Computed values

## isolated neutral P–Ca atom pair, in the lowest electronic state located
scalar-relativistic r2SCAN results
HOMO level at 1.6 Å separation: -3.25 eV
HOMO level at 1.8 Å separation: -3.87 eV
HOMO level at 2 Å separation: -3.82 eV
HOMO level at 2.2 Å separation: -3.89 eV

## isolated neutral F–Y atom pair, in the lowest electronic state located
scalar-relativistic r2SCAN results
HOMO level at 0.45 Å separation: -4.81 eV
HOMO level at 0.5 Å separation: -4.57 eV
HOMO level at 0.6 Å separation: -3.82 eV
HOMO level at 0.7 Å separation: -2.17 eV
HOMO level at 0.8 Å separation: -2.70 eV
HOMO level at 0.9 Å separation: -2.75 eV

## isolated neutral Be–Rb atom pair, in the lowest electronic state located
scalar-relativistic r2SCAN results
HOMO level at 0.35 Å separation: -3.30 eV
HOMO level at 0.4 Å separation: -3.25 eV
HOMO level at 0.45 Å separation: -3.26 eV
HOMO level at 0.5 Å separation: -3.31 eV
HOMO level at 0.6 Å separation: -3.35 eV
HOMO level at 0.7 Å separation: -3.10 eV

## isolated neutral Be–Sb atom pair, in the lowest electronic state located
scalar-relativistic r2SCAN results
HOMO level at 0.125 Å separation: -2.15 eV
HOMO level at 0.15 Å separation: -1.21 eV
HOMO level at 0.2 Å separation: -7.31 eV
HOMO level at 0.25 Å separation: -7.21 eV
HOMO level at 0.3 Å separation: -6.74 eV
HOMO level at 0.35 Å separation: -6.11 eV

## isolated neutral Ar–Sc atom pair, in the lowest electronic state located
scalar-relativistic r2SCAN results
HOMO level at 1.1 Å separation: -3.40 eV
HOMO level at 1.2 Å separation: -2.69 eV
HOMO level at 1.3 Å separation: -2.32 eV
HOMO level at 1.4 Å separation: -2.24 eV
HOMO level at 1.5 Å separation: -2.31 eV
HOMO level at 1.6 Å separation: -2.45 eV

## isolated neutral Pt–Au atom pair, in the lowest electronic state located
scalar-relativistic r2SCAN results
HOMO level at 0.45 Å separation: -2.99 eV
HOMO level at 0.5 Å separation: -3.69 eV
HOMO level at 0.6 Å separation: -5.60 eV
HOMO level at 0.7 Å separation: -6.52 eV
HOMO level at 0.8 Å separation: -6.46 eV
HOMO level at 0.9 Å separation: -6.18 eV

## an isolated pair of neutral S and Y atoms, lowest electronic state found
scalar-relativistic r2SCAN results
HOMO level at 1.8 Å separation: -3.71 eV
HOMO level at 2 Å separation: -3.98 eV

## isolated neutral B–Mg atom pair, in the lowest electronic state located
scalar-relativistic r2SCAN results
HOMO level at 2.2 Å separation: -4.36 eV

## isolated neutral Zn–W atom pair, in the lowest electronic state located
scalar-relativistic r2SCAN results
HOMO level at 0.8 Å separation: -4.21 eV
HOMO level at 0.9 Å separation: -3.86 eV
HOMO level at 1 Å separation: -4.02 eV
HOMO level at 1.1 Å separation: -4.34 eV
HOMO level at 1.2 Å separation: -4.29 eV
HOMO level at 1.3 Å separation: -4.60 eV

## isolated neutral Nb–Rh atom pair, in the lowest electronic state located
scalar-relativistic r2SCAN results
HOMO level at 1.3 Å separation: -3.44 eV
HOMO level at 1.4 Å separation: -3.34 eV
HOMO level at 1.5 Å separation: -3.23 eV
HOMO level at 1.6 Å separation: -2.87 eV
HOMO level at 1.8 Å separation: -3.21 eV
HOMO level at 2 Å separation: -3.50 eV

## isolated neutral Ru–Re atom pair, in the lowest electronic state located
scalar-relativistic r2SCAN results
HOMO level at 1.4 Å separation: -3.87 eV
HOMO level at 1.5 Å separation: -3.90 eV
HOMO level at 1.6 Å separation: -3.95 eV
HOMO level at 1.8 Å separation: -4.06 eV
HOMO level at 2 Å separation: -4.11 eV

## isolated neutral B–Co atom pair, in the lowest electronic state located
scalar-relativistic r2SCAN results
HOMO level at 0.8 Å separation: -4.16 eV
HOMO level at 0.9 Å separation: -3.93 eV
HOMO level at 1 Å separation: -3.50 eV
HOMO level at 1.1 Å separation: -3.29 eV
HOMO level at 1.2 Å separation: -3.19 eV
HOMO level at 1.3 Å separation: -4.60 eV

## isolated neutral Tc–Pb atom pair, in the lowest electronic state located
scalar-relativistic r2SCAN results
HOMO level at 1.5 Å separation: -3.60 eV
HOMO level at 1.6 Å separation: -4.00 eV
HOMO level at 1.8 Å separation: -3.66 eV
HOMO level at 2 Å separation: -4.12 eV
HOMO level at 2.2 Å separation: -4.45 eV
HOMO level at 2.4 Å separation: -4.72 eV

## an isolated pair of neutral Re and Pb atoms, lowest electronic state found
scalar-relativistic r2SCAN results
HOMO level at 1 Å separation: -5.73 eV
HOMO level at 1.1 Å separation: -5.76 eV
HOMO level at 1.2 Å separation: -5.61 eV
HOMO level at 1.3 Å separation: -5.42 eV
HOMO level at 1.4 Å separation: -4.94 eV
HOMO level at 1.5 Å separation: -4.77 eV

## isolated neutral Y–Pb atom pair, in the lowest electronic state located
scalar-relativistic r2SCAN results
HOMO level at 0.35 Å separation: -3.53 eV
HOMO level at 0.4 Å separation: -2.37 eV
HOMO level at 0.45 Å separation: -3.05 eV
HOMO level at 0.5 Å separation: -3.32 eV
HOMO level at 0.6 Å separation: -3.76 eV
HOMO level at 0.7 Å separation: -4.34 eV

## isolated neutral In–Ir atom pair, in the lowest electronic state located
scalar-relativistic r2SCAN results
HOMO level at 0.9 Å separation: -6.41 eV
HOMO level at 1 Å separation: -6.20 eV
HOMO level at 1.1 Å separation: -5.67 eV
HOMO level at 1.2 Å separation: -5.28 eV
HOMO level at 1.3 Å separation: -5.07 eV
HOMO level at 1.4 Å separation: -4.93 eV

## an isolated pair of neutral Na and Pb atoms, lowest electronic state found
scalar-relativistic r2SCAN results
HOMO level at 1.2 Å separation: -4.16 eV
HOMO level at 1.3 Å separation: -4.08 eV
HOMO level at 1.4 Å separation: -4.03 eV
HOMO level at 1.5 Å separation: -4.01 eV
HOMO level at 1.6 Å separation: -4.00 eV
HOMO level at 1.8 Å separation: -4.04 eV

## isolated neutral Se–Pt atom pair, in the lowest electronic state located
scalar-relativistic r2SCAN results
HOMO level at 1.4 Å separation: -5.29 eV
HOMO level at 1.5 Å separation: -5.32 eV
HOMO level at 1.6 Å separation: -5.42 eV
HOMO level at 1.8 Å separation: -5.70 eV
HOMO level at 2 Å separation: -6.00 eV

## isolated neutral Be–Se atom pair, in the lowest electronic state located
scalar-relativistic r2SCAN results
HOMO level at 0.1 Å separation: -2.71 eV
HOMO level at 0.125 Å separation: -2.62 eV
HOMO level at 0.15 Å separation: -2.79 eV
HOMO level at 0.2 Å separation: -3.02 eV
HOMO level at 0.25 Å separation: -3.04 eV
HOMO level at 0.3 Å separation: -3.06 eV

## isolated neutral Tc–Ir atom pair, in the lowest electronic state located
scalar-relativistic r2SCAN results
HOMO level at 0.8 Å separation: -3.84 eV
HOMO level at 0.9 Å separation: -4.01 eV
HOMO level at 1 Å separation: -4.32 eV
HOMO level at 1.1 Å separation: -4.36 eV
HOMO level at 1.2 Å separation: -3.26 eV
HOMO level at 1.3 Å separation: -3.58 eV

## isolated neutral P–Cd atom pair, in the lowest electronic state located
scalar-relativistic r2SCAN results
HOMO level at 1.2 Å separation: -5.83 eV
HOMO level at 1.3 Å separation: -5.68 eV
HOMO level at 1.4 Å separation: -5.55 eV
HOMO level at 1.5 Å separation: -5.42 eV
HOMO level at 1.6 Å separation: -5.29 eV
HOMO level at 1.8 Å separation: -5.02 eV

## isolated neutral Sr–Hf atom pair, in the lowest electronic state located
scalar-relativistic r2SCAN results
HOMO level at 2.4 Å separation: -2.65 eV
HOMO level at 2.6 Å separation: -2.93 eV
HOMO level at 2.8 Å separation: -3.10 eV

## an isolated pair of neutral N and Pb atoms, lowest electronic state found
scalar-relativistic r2SCAN results
HOMO level at 1.8 Å separation: -5.95 eV
HOMO level at 2 Å separation: -5.41 eV

## an isolated pair of neutral Sr and Rh atoms, lowest electronic state found
scalar-relativistic r2SCAN results
HOMO level at 0.7 Å separation: -2.17 eV
HOMO level at 0.8 Å separation: -2.39 eV
HOMO level at 0.9 Å separation: -2.67 eV
HOMO level at 1 Å separation: -2.80 eV
HOMO level at 1.1 Å separation: -2.85 eV
HOMO level at 1.2 Å separation: -2.84 eV

## an isolated pair of neutral Be and Sc atoms, lowest electronic state found
scalar-relativistic r2SCAN results
HOMO level at 0.3 Å separation: -3.75 eV
HOMO level at 0.35 Å separation: -3.74 eV
HOMO level at 0.4 Å separation: -3.84 eV
HOMO level at 0.45 Å separation: -4.14 eV
HOMO level at 0.5 Å separation: -4.08 eV
HOMO level at 0.6 Å separation: -4.90 eV

## isolated neutral Ti–Rh atom pair, in the lowest electronic state located
scalar-relativistic r2SCAN results
HOMO level at 0.25 Å separation: -4.18 eV
HOMO level at 0.3 Å separation: -6.78 eV
HOMO level at 0.35 Å separation: -6.24 eV
HOMO level at 0.4 Å separation: -5.30 eV
HOMO level at 0.45 Å separation: -2.68 eV
HOMO level at 0.5 Å separation: -2.69 eV

## an isolated pair of neutral Br and Kr atoms, lowest electronic state found
scalar-relativistic r2SCAN results
HOMO level at 0.3 Å separation: -4.06 eV
HOMO level at 0.35 Å separation: -3.92 eV
HOMO level at 0.4 Å separation: -2.98 eV
HOMO level at 0.45 Å separation: -3.40 eV
HOMO level at 0.5 Å separation: -4.20 eV
HOMO level at 0.6 Å separation: -3.44 eV

## isolated neutral Ne–Si atom pair, in the lowest electronic state located
scalar-relativistic r2SCAN results
HOMO level at 0.8 Å separation: -4.03 eV
HOMO level at 0.9 Å separation: -3.92 eV
HOMO level at 1 Å separation: -3.91 eV
HOMO level at 1.1 Å separation: -3.94 eV
HOMO level at 1.2 Å separation: -4.01 eV
HOMO level at 1.3 Å separation: -4.09 eV

## isolated neutral P–Pt atom pair, in the lowest electronic state located
scalar-relativistic r2SCAN results
HOMO level at 1.2 Å separation: -4.69 eV
HOMO level at 1.3 Å separation: -4.50 eV
HOMO level at 1.4 Å separation: -4.45 eV
HOMO level at 1.5 Å separation: -4.49 eV
HOMO level at 1.6 Å separation: -4.58 eV
HOMO level at 1.8 Å separation: -4.87 eV

## an isolated pair of neutral Sr and Nb atoms, lowest electronic state found
scalar-relativistic r2SCAN results
HOMO level at 2.2 Å separation: -3.34 eV
HOMO level at 2.4 Å separation: -3.32 eV
HOMO level at 2.6 Å separation: -3.33 eV

## an isolated pair of neutral V and Co atoms, lowest electronic state found
scalar-relativistic r2SCAN results
HOMO level at 1.1 Å separation: -3.20 eV
HOMO level at 1.2 Å separation: -3.12 eV
HOMO level at 1.3 Å separation: -3.04 eV
HOMO level at 1.4 Å separation: -2.95 eV
HOMO level at 1.5 Å separation: -2.89 eV
HOMO level at 1.6 Å separation: -2.85 eV

## isolated neutral Br–W atom pair, in the lowest electronic state located
scalar-relativistic r2SCAN results
HOMO level at 1.4 Å separation: -3.52 eV
HOMO level at 1.5 Å separation: -3.25 eV
HOMO level at 1.6 Å separation: -3.81 eV
HOMO level at 1.8 Å separation: -3.93 eV
HOMO level at 2 Å separation: -4.23 eV
HOMO level at 2.2 Å separation: -4.62 eV